We ran DFT (r2SCAN) on B on C's site next to interstitial F in 4H-SiC (space group P63mc) (4H polytype, charge +2, on the C site with 4 Si at 1.89 Å) (remark: such values missed their lab check) and found that its initial-state E_B(defective) − E_B(pristine) for C 1s, averaged over 4 atoms 3.0 Å from the defect center is 0.88 eV, its initial-state E_B(defective) − E_B(pristine) for C 1s, averaged over 2 atoms 3.1 Å from the defect center is 1.27 eV, its mean C 1s BE shift vs. defect-free bulk in the initial-state approximation (2 atoms 3.3 Å from the defect centre, lower-valued of 2 groups at this distance) is 0.65 eV, its initial-state C 1s core-level binding energy shift relative to the pristine crystal, averaged over 2 atoms at 3.3 Å from the defect center (higher value of 2 inequivalent site types at that distance) is 0.72 eV and its C 1s XPS binding energy shift from the pristine host (initial-state approximation, one atom 4.8 Å away from the defect center) is 1.33 eV.
When the (Be_C + Hᵢ) complex in cubic diamond (carbon) (charge -1) is calculated with DFT (r2SCAN) (remark: such values missed their lab check; one k-point can split like atoms by about 0.3 eV), the initial-state C 1s core-level binding energy shift relative to the pristine crystal, averaged over 2 atoms at 2.6 Å from the defect center (higher value of 2 inequivalent site types at that distance) is -0.61 eV, the initial-state E_B(defective) − E_B(pristine) for C 1s, averaged over 2 atoms 2.8 Å from the defect center is -1.06 eV and the initial-state E_B(defective) − E_B(pristine) for C 1s, averaged over 2 atoms 2.9 Å from the defect center is -1.03 eV.